Simulation summary

Formula  Symmetry  Case  Method  Result
LaYAgZn  P4mm  (110) surface, 10.2 Å film  WC  work function 2.5 eV
Cd3 Mg1 S3 Se1  P3m1  (11-20) facet, film thickness 10.4 Å  hybrid DFT (HSE06)  calculated smallest direct gap 2.699 eV
Mn7 Zr6  R-3m  -  MACE-MPA-0 (machine-learned potential)  shear modulus (Hill average) 24.73 GPa; Young's modulus (Hill average) 68.33 GPa; elastic constant C11 128.9 GPa; elastic constant C12 85.11 GPa; elastic constant C13 72.17 GPa; elastic constant C33 149.9 GPa
Al1 As4 In4 P1  I-4m2  -  r2SCAN+D3(BJ)-ATM  volume 26 Å³/atom
Au1 Br6 Cs2 Mn1  I4/mmm  (100) facet, film thickness 3.9 Å  DFT (r2SCAN)  ionization energy 6.2 eV
MgAg2GeS4  I-4  (100) surface, 8.5 Å film  DFT (r2SCAN)  surface energy 0.6 J/m2
Mg9 Sr1 Y2  C2/m  -  hybrid DFT (HSE06)  density of states within about 0.4 eV of the Fermi level 0.637 states/eV per atom
Cl2 Se2 Th1  C2/m  freestanding sheet, 3-layer stack  HSE12  calculated smallest direct gap 2.587 eV; hole mass (harmonic mean over directions) 2.879 m_e